Calculated properties

With r2SCAN+rVV10, we obtain for an unsupported (0001) nanosheet of 6 cation layers taken from the wurtzite polymorph of ZnO (P6_3mc) (2×2 slab, F⁻ on the positive side and H⁺ on the negative side, each at a coverage of 3 per 36 Å²) (remark: not checked against measurements; includes the effect of the field from its faces' net charge) an excess stress per surface in the direction of the 6.46 Å cell edge (positive values tensile) of 2.88 N/m, an excess stress per surface transverse to the 6.46 Å cell edge (positive values tensile) of 2.89 N/m and an absolute excess shear stress per surface along the 6.46 Å lattice vector of 0.00 N/m.